| Crystal | System | Method | Result |
|---|---|---|---|
| first intermediate in the aqueous cleavage of the Si-N bond of Si(CH3)2(NH2)-NHSiH3 (a cluster model of SiCN) by HF with H3O⁺ | 3 further explicit waters, etchant at 1 mol/L, its parts already together, associative path; at this point: adduct | ωB97M-V/SMD//B3LYP-D4 | WBI of the Si–N bond to the leaving group 0.71; charge of the central Si in Knizia's intrinsic atomic orbital scheme 1.61 e; q_IAO(leaving N) -1.12 e; WBI(Si–F, new bond) 0.42 |
| ninth transition state in the aqueous cleavage of the Si-N bond of Si(NH2)2(OH)-N(SiH3)2 (a cluster model of silicon nitride) by water (helped by H3PO4) | 3 further explicit waters, etchant at 1 mol/L, associative path; at this point: Si-N breaks | ωB97M-V/SMD//B3LYP-D4 | WBI of the Si–N bond to the leaving group 0.08; charge of the central Si in Knizia's intrinsic atomic orbital scheme 1.81 e; q_IAO(leaving N) -1.17 e |
| intermediate in the aqueous cleavage of the Si-N bond of Si(OH)3-N(SiH3)2 (a cluster model of silicon nitride) by water (helped by H2PO4⁻) | 3 further explicit waters, etchant at 1 mol/L, associative path; at this point: adduct | ωB97M-V/SMD//B3LYP-D4 | WBI of the Si–N bond to the leaving group 0.39; charge of the central Si in Knizia's intrinsic atomic orbital scheme 1.85 e; q_IAO(leaving N) -1.10 e |
| the third intermediate in the aqueous cleavage of the Si-N bond of Si(NH2)2F-NHSiH3 (a cluster model of silicon nitride) by HF with H3PO4 | 3 further explicit waters, etchant at 1 mol/L, its parts already together, associative path; at this point: adduct | ωB97M-V/SMD//B3LYP-D4 | WBI of the Si–N bond to the leaving group 0.64; charge of the central Si in Knizia's intrinsic atomic orbital scheme 1.85 e; q_IAO(leaving N) -1.17 e; WBI(Si–O, new bond) 0.43 |
| fourth intermediate in the aqueous cleavage of the Si-N bond of SiF3-N(SiH3)2 (a cluster model of silicon nitride) by water (helped by F⁻) | 3 further explicit waters, etchant at 1 mol/L, associative path; at this point: adduct | ωB97M-V/SMD//B3LYP-D4 | WBI of the Si–N bond to the leaving group 0.71; charge of the central Si in Knizia's intrinsic atomic orbital scheme 1.96 e; q_IAO(leaving N) -1.33 e; WBI(Si–O, new bond) 0.65 |
| third transition structure along the Si–N scission pathway for the aqueous reaction of H2SO4 with silicon nitride modeled as a SiF3-N(SiH3)2 cluster | 3 further explicit waters, etchant at 1 mol/L, its parts already together, associative path; at this point: H transfer | ωB97M-V/SMD//B3LYP-D4 | WBI of the Si–N bond to the leaving group 0.54; charge of the central Si in Knizia's intrinsic atomic orbital scheme 2.00 e; q_IAO(leaving N) -1.12 e |
| the first transition state in the aqueous cleavage of the Si-N bond of Si(NH2)3-NHBH2 (a cluster model of SiBN) by OH⁻ | 3 further explicit waters, etchant at 1 mol/L, associative path; at this point: Si-O forms and H transfer | ωB97M-V/SMD//B3LYP-D4 | WBI of the Si–N bond to the leaving group 0.62; charge of the central Si in Knizia's intrinsic atomic orbital scheme 1.71 e; q_IAO(leaving N) -0.92 e; Wiberg bond order of the Si–O bond being formed 0.22 |
| fifth transition state in the aqueous cleavage of the Si-N bond of SiF3-N(SiH3)2 (a cluster model of silicon nitride) by NH2O⁻ | 3 further explicit waters, etchant at 1 mol/L, associative path; at this point: H transfer | ωB97M-V/SMD//B3LYP-D4 | WBI of the Si–N bond to the leaving group 0.45; charge of the central Si in Knizia's intrinsic atomic orbital scheme 1.89 e; q_IAO(leaving N) -1.23 e |
| intermediate 2 of the aqueous Si(NH2)F2-NHSiH3 + HF2⁻ reaction (silicon nitride cluster model, Si–N cleavage) | 3 further explicit waters, etchant at 1 mol/L, associative path; at this point: adduct | ωB97M-V/SMD//B3LYP-D4 | WBI of the Si–N bond to the leaving group 0.44; charge of the central Si in Knizia's intrinsic atomic orbital scheme 1.95 e; q_IAO(leaving N) -0.96 e |
| first activated complex in the rupture of the Si–N bond of Si(NH2)(OH)2–NH2 (a cluster mimicking silicon nitride) by OH⁻ in aqueous medium | 3 further explicit waters, etchant at 1 mol/L, associative path; at this point: Si-O forms and H transfer | ωB97M-V/SMD//B3LYP-D4 | WBI of the Si–N bond to the leaving group 0.80; charge of the central Si in Knizia's intrinsic atomic orbital scheme 1.82 e; q_IAO(leaving N) -1.06 e; Wiberg bond order of the Si–O bond being formed 0.15 |
| TS2 of the aqueous SiF3-NHSiH3 + H2O reaction assisted by H2SO4 (Si–N cleavage, cluster model of SiN_x) | 3 further explicit waters, etchant at 1 mol/L, its parts already together, associative path; at this point: H transfer | ωB97M-V/SMD//B3LYP-D4 | WBI of the Si–N bond to the leaving group 0.64; charge of the central Si in Knizia's intrinsic atomic orbital scheme 2.01 e; q_IAO(leaving N) -1.08 e |
| the second intermediate in the aqueous cleavage of the Si-N bond of Si(NH2)3-NHSiH3 (a cluster model of silicon nitride) by acid hydrolysis with H3O⁺ | 3 further explicit waters, etchant at 1 mol/L, associative path; at this point: adduct | ωB97M-V/SMD//B3LYP-D4 | WBI of the Si–N bond to the leaving group 0.77; charge of the central Si in Knizia's intrinsic atomic orbital scheme 1.74 e; q_IAO(leaving N) -1.19 e; WBI(Si–O, new bond) 0.74 |